tetragonal (P42/nmc) HfO2 co-doped with 3.12 at.% Sr and 6.25 at.% Nb (cation basis), zero external stress, random alloy modelled by one Hf29Nb2SrO64 SQS
functional: r²SCAN+rVV10
remark: the tetragonal cell is distorted, and is tetragonal only on average
average volume per cation: 33.28 Å³

Pca2₁ Hf0.5Zr0.5O2 with 12.5% Sc on cation sites, compensated by vacancies on 3.12% of O sites, ε = 0% (biaxial), (111) film, Hf14Zr14Sc4O62 SQS supercell, uniform P reversal along the tetragonal-mediated path
functional: r²SCAN+rVV10
VTS per cation: 33.35 Å³
calculated band-gap energy (at the transition state): 4.30 eV

wurtzite AlN co-doped with Li (4.17% of cation sites) and Hf (8.33% of cation sites), zero stress, single Al42Hf4Li2N48 SQS, homogeneous polarization switching via the nonpolar h-BN-like phase
functional: r²SCAN+rVV10
VTS per cation: 20.38 Å³
axial ratio c/a at the transition state: 1.295
calculated band-gap energy (at the transition state): 2.70 eV

P42/nmc-phase Hf0.5Zr0.5O2 whose cation sites are 3.12% Sc and whose anion sites are 1.56% H, zero external stress, random alloy modelled by one Zr16Hf15ScO63H SQS
functional: r²SCAN+rVV10
average volume per cation: 33.20 Å³

non-polar Pbcn phase of HfO2 with 6.25% of the cations replaced by Ti, epitaxially strained to the (001) plane of the polar phase at +2% biaxial strain, in its own lowest-energy orientation, single Hf30Ti2O64 SQS
functional: r²SCAN+rVV10
average volume per cation: 37.37 Å³
mean biaxial stress (tension positive): 12.4 GPa

wurtzite AlN co-doped with Mg (16.7% of cation sites) and Hf (16.7% of cation sites), (0001)-oriented film at +3% biaxial strain, single Al32Mg8Hf8N48 special quasirandom structure, lowest unconstrained polarization-switching path found for 48 formula units
functional: r²SCAN+rVV10
VTS per cation: 23.08 Å³
axial ratio c/a at the transition state: 1.440
calculated band-gap energy (at the transition state): 2.12 eV

wurtzite AlN with Mg on 16.7% of the cation sites and Ge on 16.7% of the cation sites, stress-free, one quasi-random Al32Mg8Ge8N48 cell, uniform polarization reversal through the layered hexagonal structure
functional: r²SCAN+rVV10
VTS per cation: 20.34 Å³
axial ratio c/a at the transition state: 1.281
calculated band-gap energy (at the transition state): 2.23 eV

HfO2 in the orthorhombic Pbcn structure with 6.25% Y and 6.25% Ta substitution on the cation sublattice, epitaxially strained to the (001) plane of the polar phase at 0% biaxial strain, in its own lowest-energy orientation, single Hf28Y2Ta2O64 SQS
functional: r²SCAN+rVV10
average volume per cation: 37.04 Å³
mean biaxial stress (tension positive): 4.7 GPa